## HgMnZn3Zr (R3m)
PBEsol+DMFT results
largest persistent d-electron local moment in the paramagnet: 2.255 μ_B
maximum instantaneous local moment of a d shell: 2.887 μ_B

## Ni2C (P63/mmc)
HSE06 results
DOS within ~0.4 eV of EF: 0.171 states/eV per atom

## Ir2Mg2TiVZn2 (P-4m2), periodic 1/1 multilayer
LAK results
reflectance R at λ = 589 nm: 59.49 %
refractive index at 589 nm: 3.506
extinction coefficient k at 589 nm: 3.783
refractive index at 193 nm: 1.134
extinction coefficient k at 193 nm: 2.091

## AsCuMgPY (P3m1), periodic 1/1 multilayer
RPA@r2SCAN results
E_f: -1.02 eV/atom

## BiInSe2 (R-3m)
BLYP results
E_f: -0.48 eV/atom

## Cu3Mg2Pt (R-3m)
MACE-MPA-0 (machine-learned potential) results
VRH shear modulus G: 47.76 GPa
Hill-averaged Young's modulus: 124.6 GPa
second-order elastic constant C11: 167.8 GPa
second-order elastic constant C12: 69.22 GPa
second-order elastic constant C13: 69.91 GPa
second-order elastic constant C33: 204.0 GPa

## K2SSeTl2 (P21/c), periodic 2/2 multilayer
r2SCAN results
E_f: -0.89 eV/atom

## CrFeCoRu (I-4m2), 1 + 1 superlattice
LDA results
calculated band gap: 0.00 eV

## CuNi3 (C2/m)
MACE-MPA-0 (machine-learned potential) results
E_f: 0.03 eV/atom

## SnTe (P63/mmc)
HSE06 results
calculated band gap: 0.00 eV
expt.: SnTe (rock salt): band gap = 0.18 eV (300 K, direct)

## MoWB4 (R-3m), 2 + 2 superlattice
PBEsol results
DOS within ~0.4 eV of EF: 0.284 states/eV per atom

## AgAuIn4 (P-3m1), periodic 4/4 multilayer
r2SCAN+SOC results
cell volume per atom: 22.8 Å3/atom

## GaHg3Sr4 (Pmm2)
HSE06 results
DOS within ~0.4 eV of EF: 0.691 states/eV per atom

## Se2V (R3m)
HSE06+D3(BJ) results
calculated band gap: 0.00 eV

## Ga2Mn2Se5, sheet, double layer, interlayer rotation 180°, Se over a subsurface Se site
r2SCAN+rVV10 results
work function: 4.07 eV

## CoAg2NiAl4 (Pmmm)
HSE06 results
magnetic moment: 0.13 μB/atom

## Ni2MnFe (Pmma), 2 + 2 superlattice
PBEsol results
remark: not the ground state
longitudinal sound velocity vl (polycrystalline): 6.463 km/s
polycrystalline transverse sound velocity: 3.610 km/s
Debye temperature ΘD from the average sound velocity: 544.6 K

## AgInSeS (Pc), 2 + 2 superlattice
PBEsol results
DOS within ~0.4 eV of EF: 0.172 states/eV per atom

## Ge2SeTe (Pm)
r2SCAN+rVV10 results
median optical transition energy: 2.742 eV

## GeSe2 (P21/c)
HSE06+D3 results
average distance from Se to its 2 nearest neighbors: 2.363 Å

## CdPb2Se4Sn (P2/m)
r2SCAN results
E_f: -0.59 eV/atom

## ReTe2 (P63/mmc)
HSE06 results
DOS within ~0.4 eV of EF: 0.445 states/eV per atom

## NNi2 (Pnnm)
PBEsol results
density ρ: 7.840 g/cc
⟨dNN⟩: 1.861 Å
lattice constant a: 4.196 Å
cell length b: 4.790 Å
c: 2.769 Å
average distance from Ni to its 3 nearest neighbors: 1.909 Å

## CaNiPdGeSi (P4/nmm), 1 + 1 superlattice
PBEsol results
second-order elastic constant C33: 168.9 GPa
second-order elastic constant C44: 62.92 GPa
Hill-averaged Poisson ratio: 0.326
longitudinal sound velocity vl (polycrystalline): 5.273 km/s
polycrystalline transverse sound velocity: 2.681 km/s
Debye temperature ΘD from the average sound velocity: 352.9 K